We ran HSE06-D3(BJ)//r2SCAN+rVV10 on the reaction Ru(chd)(CO)2* + H2 → Ru(chd)(CO)(H2)* + CO (with the co-reactant's H-H bond parted) on amorphous SiO2 with 4.1 OH per nm², carrying the product of Ru(chd)(CO)3 → Ru(chd)(CO)2* + CO (slab cell with a surface area of 1.45 nm²) (remark: not checked against measurements; a higher saddle may lie on the way; one patch of a glass that a learned potential made; the precursor's own reaction is doubtful; the slab has a lower form) and found that its activation energy from the adsorbed state is 1.37 eV, its saddle-point energy relative to the isolated reactants is 1.34 eV and its largest step barrier relative to a minimum on the path is 1.70 eV.